Simulation summary

ZnZrNb2O8 (P2) | r2SCAN (remark: signs depend on the cell's orientation) | e14 component of the piezoelectric stress tensor -0.36 C/m2 | e16 component of the piezoelectric stress tensor -1.03 C/m2 | e21 component of the piezoelectric stress tensor -0.48 C/m2 | e22 component of the piezoelectric stress tensor -0.72 C/m2 | e23 component of the piezoelectric stress tensor -0.45 C/m2 | e25 component of the piezoelectric stress tensor -0.86 C/m2
Y2MnO2Se2 (P-4m2) | r2SCAN and HSE06 (remark: signs depend on the cell's orientation) | e15 component of the piezoelectric stress tensor 0.40 C/m2 | e31 component of the piezoelectric stress tensor 0.02 C/m2
Ni3Ti3Te2O16 (Cm) | r2SCAN+U and HSE06 (remark: signs depend on the cell's orientation) | e11 component of the piezoelectric stress tensor -0.42 C/m2 | e12 component of the piezoelectric stress tensor 0.08 C/m2 | e13 component of the piezoelectric stress tensor 0.21 C/m2 | e15 component of the piezoelectric stress tensor 0.38 C/m2 | e24 component of the piezoelectric stress tensor -0.13 C/m2 | e26 component of the piezoelectric stress tensor 0.08 C/m2
CuIn5S8 (F-43m) | r2SCAN (remark: signs depend on the cell's orientation) | e14 component of the piezoelectric stress tensor 0.04 C/m2
Li4Ta3NbO12 (R3) | r2SCAN (remark: signs depend on the cell's orientation) | e11 component of the piezoelectric stress tensor 0.03 C/m2 | e14 component of the piezoelectric stress tensor 0.04 C/m2 | e15 component of the piezoelectric stress tensor -3.31 C/m2 | e22 component of the piezoelectric stress tensor 2.33 C/m2 | e31 component of the piezoelectric stress tensor -0.17 C/m2 | e33 component of the piezoelectric stress tensor -1.77 C/m2
MgMnTi2O6 (R3) | r2SCAN+U and HSE06 (remark: signs depend on the cell's orientation) | e11 component of the piezoelectric stress tensor 0.10 C/m2 | e14 component of the piezoelectric stress tensor -0.03 C/m2 | e15 component of the piezoelectric stress tensor 0.01 C/m2 | e22 component of the piezoelectric stress tensor -0.01 C/m2 | e31 component of the piezoelectric stress tensor 0.03 C/m2 | e33 component of the piezoelectric stress tensor 0.23 C/m2
Sr2ZnGe2O7 melilite | r2SCAN (remark: signs depend on the cell's orientation) | e14 component of the piezoelectric stress tensor 0.13 C/m2 | e36 component of the piezoelectric stress tensor -0.04 C/m2
zinc-blende GeSi | r2SCAN (remark: signs depend on the cell's orientation) | e14 component of the piezoelectric stress tensor 0.04 C/m2
Na2MnGeO4 (Pc) | r2SCAN+U and HSE06 (remark: signs depend on the cell's orientation) | e31 component of the piezoelectric stress tensor -0.02 C/m2 | e32 component of the piezoelectric stress tensor 0.01 C/m2 | e33 component of the piezoelectric stress tensor 0.01 C/m2 | e35 component of the piezoelectric stress tensor 0.29 C/m2
BiWSbO6 (C2) | r2SCAN (remark: signs depend on the cell's orientation) | e14 component of the piezoelectric stress tensor 0.44 C/m2 | e16 component of the piezoelectric stress tensor -0.87 C/m2 | e21 component of the piezoelectric stress tensor -0.76 C/m2 | e22 component of the piezoelectric stress tensor -3.77 C/m2 | e23 component of the piezoelectric stress tensor -2.20 C/m2 | e25 component of the piezoelectric stress tensor -0.13 C/m2
Ag2GeTe2Se (Cmc2_1) | r2SCAN+rVV10 and r2SCAN (remark: signs depend on the cell's orientation) | e15 component of the piezoelectric stress tensor -0.06 C/m2 | e24 component of the piezoelectric stress tensor 0.05 C/m2 | e31 component of the piezoelectric stress tensor -0.01 C/m2 | e32 component of the piezoelectric stress tensor -0.21 C/m2 | e33 component of the piezoelectric stress tensor -0.26 C/m2
Sr3O2(AsO4) (Cmc2_1) | r2SCAN and HSE06 (remark: signs depend on the cell's orientation) | e15 component of the piezoelectric stress tensor 0.09 C/m2 | e24 component of the piezoelectric stress tensor -0.12 C/m2 | e31 component of the piezoelectric stress tensor -0.15 C/m2 | e32 component of the piezoelectric stress tensor -0.35 C/m2 | e33 component of the piezoelectric stress tensor -0.38 C/m2
Be2SnSiP4 (I-4) | r2SCAN (remark: signs depend on the cell's orientation) | e14 component of the piezoelectric stress tensor -0.09 C/m2 | e15 component of the piezoelectric stress tensor -0.03 C/m2 | e31 component of the piezoelectric stress tensor -0.04 C/m2 | e36 component of the piezoelectric stress tensor -0.05 C/m2
MgCdS2 (Cm) | r2SCAN (remark: signs depend on the cell's orientation) | e11 component of the piezoelectric stress tensor -0.32 C/m2 | e12 component of the piezoelectric stress tensor 0.14 C/m2 | e13 component of the piezoelectric stress tensor 0.18 C/m2 | e15 component of the piezoelectric stress tensor -0.12 C/m2 | e24 component of the piezoelectric stress tensor 0.26 C/m2 | e26 component of the piezoelectric stress tensor 0.13 C/m2
stannous chlorophosphate (Ama2) | r2SCAN (remark: signs depend on the cell's orientation) | e15 component of the piezoelectric stress tensor 0.12 C/m2 | e24 component of the piezoelectric stress tensor -0.45 C/m2 | e31 component of the piezoelectric stress tensor 0.08 C/m2 | e32 component of the piezoelectric stress tensor -0.45 C/m2 | e33 component of the piezoelectric stress tensor -0.85 C/m2
Cd3O2S (Cc) | r2SCAN (remark: signs depend on the cell's orientation) | e31 component of the piezoelectric stress tensor 0.40 C/m2 | e32 component of the piezoelectric stress tensor 0.42 C/m2 | e33 component of the piezoelectric stress tensor -0.82 C/m2 | e35 component of the piezoelectric stress tensor -0.02 C/m2
ZnNiFeF6 (P42nm) | r2SCAN+U and HSE06 (remark: signs depend on the cell's orientation) | e15 component of the piezoelectric stress tensor 0.00 C/m2 | e31 component of the piezoelectric stress tensor -0.01 C/m2 | e33 component of the piezoelectric stress tensor 0.00 C/m2
ScSnO2F (P4mm) | r2SCAN (remark: signs depend on the cell's orientation) | e15 component of the piezoelectric stress tensor 0.12 C/m2 | e31 component of the piezoelectric stress tensor 0.30 C/m2 | e33 component of the piezoelectric stress tensor -0.81 C/m2
bismuth orthotantalate (Pnc2) | r2SCAN (remark: signs depend on the cell's orientation) | e15 component of the piezoelectric stress tensor 1.80 C/m2 | e24 component of the piezoelectric stress tensor 2.48 C/m2 | e31 component of the piezoelectric stress tensor 1.00 C/m2 | e32 component of the piezoelectric stress tensor 2.21 C/m2 | e33 component of the piezoelectric stress tensor 2.22 C/m2
kesterite-type Ag2ZnGeS4 | r2SCAN (remark: signs depend on the cell's orientation) | e14 component of the piezoelectric stress tensor 0.36 C/m2 | e15 component of the piezoelectric stress tensor -0.03 C/m2 | e31 component of the piezoelectric stress tensor -0.03 C/m2 | e36 component of the piezoelectric stress tensor 0.15 C/m2
Cu3TaTe2Se2 (Cmm2) | r2SCAN+rVV10 and r2SCAN (remark: signs depend on the cell's orientation) | e15 component of the piezoelectric stress tensor 0.10 C/m2 | e24 component of the piezoelectric stress tensor -0.13 C/m2 | e31 component of the piezoelectric stress tensor 0.01 C/m2 | e32 component of the piezoelectric stress tensor -0.17 C/m2 | e33 component of the piezoelectric stress tensor -0.02 C/m2
magnesium dititanate (Cmc2_1) | r2SCAN (remark: signs depend on the cell's orientation) | e15 component of the piezoelectric stress tensor -0.21 C/m2 | e24 component of the piezoelectric stress tensor -0.39 C/m2 | e31 component of the piezoelectric stress tensor -1.05 C/m2 | e32 component of the piezoelectric stress tensor 0.86 C/m2 | e33 component of the piezoelectric stress tensor -1.02 C/m2
Mg3Al2Se6 (R3) | r2SCAN+rVV10 and r2SCAN (remark: signs depend on the cell's orientation) | e11 component of the piezoelectric stress tensor -0.06 C/m2 | e14 component of the piezoelectric stress tensor 0.01 C/m2 | e15 component of the piezoelectric stress tensor -0.17 C/m2 | e22 component of the piezoelectric stress tensor 0.00 C/m2 | e31 component of the piezoelectric stress tensor -0.17 C/m2 | e33 component of the piezoelectric stress tensor 0.19 C/m2
Cs3VO(CO3)(O2)2 (Cm) | r2SCAN (remark: signs depend on the cell's orientation) | e31 component of the piezoelectric stress tensor 0.09 C/m2 | e32 component of the piezoelectric stress tensor -0.08 C/m2 | e33 component of the piezoelectric stress tensor 0.09 C/m2 | e35 component of the piezoelectric stress tensor 0.05 C/m2